Calculated properties

Calculations on thermal ALD of Co on Co(0001) from Co(Me-amd)2, then H2O (doses: 10 Pa for 2 s then 100 Pa for 10 s, with 5 s purges, Me-amd: N,N'-dimethylacetamidinate) with a mean-field microkinetic model on rev-vdW-DF2 (worse than guessing on published processes) (remark: this model missed its lab check; may miss an oxide, with no Hubbard U; the model has no sink for the precursor's carbon, so any that stays limits growth; saturation is unsure, as dense layers rebuild the surface; rests on which adsorbates are assumed to crowd each other; the precursor may go on decomposing, so the real window may end far lower; the film may be impure) yield a lowest temperature of the ALD window (scanned from 50 to 400 °C) of 300 °C.

Calculations on thermal ALD of TiN on N/Ti-terminated TiN(100) from Ti(CH3)2Cp2, then NH3, then H2 (doses: 10 Pa for 2 s then 100 Pa for 10 s then 100 Pa for 10 s, with 5 s purges) with a mean-field microkinetic model on optB88-vdW//rev-vdW-DF2 (worse than guessing on published processes) (remark: this model missed its lab check; the model lacks some of a nitride's states, so a lack of growth may be false; the model has no sink for the precursor's carbon, so any that stays limits growth; the window has gaps) yield a lowest temperature of the ALD window (scanned from 50 to 400 °C) of 275 °C.

With a mean-field microkinetic model on RPBE//rev-vdW-DF2 (worse than guessing on published processes), we obtain for MoSi2 thermal ALD using MoF5 as the first precursor and SiH4 as the second, on the Mo/Si-terminated tetragonal MoSi2(110) substrate (doses: 10 Pa for 2 s then 100 Pa for 10 s, with 5 s purges) (remark: this model missed its lab check; growth from the precursor alone may be false; some by-products' volatility is assumed; the window has gaps; a dose's limit may be the assumed depth at some temperatures) a lowest temperature of the ALD window (scanned from 50 to 400 °C) of 125 °C and a highest temperature of the ALD window (scanned from 50 to 400 °C) of 400 °C.

Calculations on the thermal Ni(iPr-dad)2/H2O ALD process for Ni on Ni(111) (doses: 10 Pa for 2 s then 100 Pa for 10 s, with 5 s purges, iPr-dad: 1,4-diisopropyl-1,4-diazabutadiene) with a mean-field microkinetic model on rev-vdW-DF2 (worse than guessing on published processes) (remark: this model missed its lab check; may miss an oxide, with no Hubbard U; the model has no sink for the precursor's carbon, so any that stays limits growth; rests on which adsorbates are assumed to crowd each other; the precursor may go on decomposing, so the real window may end far lower; the film may be impure) yield a lowest temperature of the ALD window (scanned from 50 to 400 °C) of 300 °C.

With a mean-field microkinetic model on optB88-vdW//rev-vdW-DF2 (worse than guessing on published processes), we obtain for thermal ALD of Ru on Ru(10-11) from Ru(acac)2(CO)2, then O2, then H2 (doses: 10 Pa for 2 s then 100 Pa for 10 s then 100 Pa for 10 s, with 5 s purges, acac: acetylacetonate) (remark: this model missed its lab check; the precursor already loosens a ligand as it lands; the model has no sink for the precursor's carbon, so any that stays limits growth; saturation is unsure, as dense layers rebuild the surface) a lowest temperature of the ALD window (scanned from 50 to 400 °C) of 50 °C.

Calculations on thermal atomic layer deposition of molybdenum from Mo(N(CH3)2)4 and H2O on the Mo(111) surface (doses: 10 Pa for 2 s then 100 Pa for 10 s, with 5 s purges) with a mean-field microkinetic model on r2SCAN+rVV10//rev-vdW-DF2 (worse than guessing on published processes) (remark: this model missed its lab check; the model has no sink for the precursor's carbon, so any that stays limits growth; saturation is unsure, as dense layers rebuild the surface) yield a lowest temperature of the ALD window (scanned from 50 to 400 °C) of 325 °C.

Calculations on thermally activated (plasma-free) ALD of CoSi2 on CoSi2(110) exposing both Co and Si, half-cycles in the order CoCl2, Si2H6 (doses: 10 Pa for 2 s then 100 Pa for 10 s, with 5 s purges) with a mean-field microkinetic model on r2SCAN+rVV10//rev-vdW-DF2 (worse than guessing on published processes) (remark: this model missed its lab check; growth may be false or begin too cold, as the functionals may put it too far downhill; growth from the precursor alone may be false; some by-products' volatility is assumed; a dose's limit may be the assumed depth at some temperatures) yield a lowest temperature of the ALD window (scanned from 50 to 400 °C) of 50 °C and a highest temperature of the ALD window (scanned from 50 to 400 °C) of 225 °C.

With a mean-field microkinetic model on r2SCAN+rVV10//rev-vdW-DF2 (worse than guessing on published processes), we obtain for the Ir(CH2CHCHCH2)Cp/N2H4 thermal ALD process for Ir on Ir(100) (doses: 10 Pa for 2 s then 100 Pa for 10 s, with 5 s purges) (remark: this model missed its lab check; the model has no sink for the precursor's carbon, so any that stays limits growth) a lowest temperature of the ALD window (scanned from 50 to 400 °C) of 350 °C.

With a mean-field microkinetic model on optB88-vdW//rev-vdW-DF2 (worse than guessing on published processes), we obtain for thermal ALD of W on W(110) using W(CH3)6 and H2O (doses: 10 Pa for 2 s then 100 Pa for 10 s, with 5 s purges) (remark: this model missed its lab check; the model has no sink for the precursor's carbon, so any that stays limits growth; saturation is unsure, as dense layers rebuild the surface) a lowest temperature of the ALD window (scanned from 50 to 400 °C) of 400 °C.

With a mean-field microkinetic model on optB88-vdW//rev-vdW-DF2 (worse than guessing on published processes), we obtain for thermal ALD of NiSi from sequential NiCl2 and then Si3H8 pulses on mixed Ni/Si-terminated NiSi(010) (b < a < c axis setting) (doses: 10 Pa for 2 s then 100 Pa for 10 s, with 5 s purges) (remark: this model missed its lab check; growth may be false or begin too cold, as the functionals may put it too far downhill; growth from the precursor alone may be false; some by-products' volatility is assumed; saturation is unsure, as dense layers rebuild the surface; a dose's limit may be the assumed depth at some temperatures) a lowest temperature of the ALD window (scanned from 50 to 400 °C) of 50 °C.